Calculated properties

[LDA on r2SCAN+rVV10 geometries] t-ZrO2 (101) slab in vacuum (P42/nmc, 6 cation layers), (hkl) referred to 3.6 × 3.6 × 5.2 Å, 2 H2O taken up on each face, 2 Gd-for-Zr substitution and 1 O vacancy per 45 Å² cell, dopants in the middle layers (remark: not checked against measurements): solution energy relative to bixbyite Gd2O3 and monoclinic ZrO2 = -0.290 eV per Gd